First-principles data

Within PBEsol on HSE06 geometries, a Tc substitutional on Al in AlN (charge -1, spin 5/2, about C3v symmetry, nucleus: Al with 4 N at 1.85 to 1.90 Å, 3.07 Å from the atom with the most spin, mean of 3 alike) (remark: the isotropic part lacks core polarization) is found to have an isotropic ²⁷Al HFCC of 3.32 MHz and a ²⁷Al dipolar hyperfine coupling b (A_∥ = a_iso + 2b) of 0.43 MHz.
A defect pair of a N substitutional on O and the Al vacancy in theta-Al2O3 [C2/m] (charge -1, spin 1/2, on the Al site with 4 O at a mean 1.77 Å and the O site with 3 Al at a mean 1.79 Å, about C1 symmetry, nucleus: Al with 5 O at 1.79 to 2.06 Å, part of the defect, 4.82 Å from the atom with the most spin) was studied in PBEsol on HSE06 geometries (remark: this charge is never the stable one; the isotropic part lacks core polarization), where its isotropic ²⁷Al HFCC equals 0.02 MHz and its ²⁷Al dipolar hyperfine coupling b (A_∥ = a_iso + 2b) equals 0.14 MHz.